Simulation summary

Compound, Space group, System, Method, Remark, Result
α-V2O5, Pmmn, "N dopant on an O site, site 4e at 0.25 0.1 0.49", r2SCAN+rVV10 with HSE06 band edges, -, unpaired electron count at charge +3 0.00; unpaired electron count at charge +2 1; unpaired electron count at charge +1 0.00; unpaired electron count at charge -1 0.00
BeSiAsP, Cc, P monovacancy, DD-RSH-CAM, -, charge-state transition level (+/0) referenced to the VBM 0.87 eV; charge-state transition level (+/0) under the CBM 0.88 eV; charge-state transition level (0/-) referenced to the VBM 1.45 eV; charge-state transition level (0/-) under the CBM 0.31 eV
Cd2ZnTe2Se, Cmc21, "Li dopant on a Cd site, in the growth that favours it most", r2SCAN+rVV10 with HSE06 band edges, -, formation energy (E_F = E_g/2) 0.15 eV
Ruddlesden-Popper SrLa2Al2O7, -, "N dopant on an O site, site 4e at 0 0 0.3", r2SCAN with HSE06 band edges, further charges may be stable, unpaired electron count at charge +3 2; unpaired electron count at charge 0 1; unpaired electron count at charge -1 0.00